When an O atom (bonded to 1 In, 1 Ga and 1 Zn; 2.52 Å from the defect) at interstitial H (charge +1; as a hydroxyl; nearest metals Zn at 2.3 Å, Zn at 2.3 Å, Zn at 2.5 Å, In at 2.6 Å and Ga at 2.9 Å) in amorphous InGaZnO4 is calculated with DFT (r2SCAN) (remark: such values missed their lab check; a learned potential made the glass), the ¹⁷O NMR quadrupolar coupling parameter C_Q is 5.44 MHz and the η_Q is 0.63.